Within GFN1-xTB (tight binding), trigonal Si8C7Ge [P3m1] is found to have a volume of 13 Å³/atom. rhombohedral GaAlP2 [R3m] was studied in r2SCAN+D4, where its volume equals 20 Å³/atom.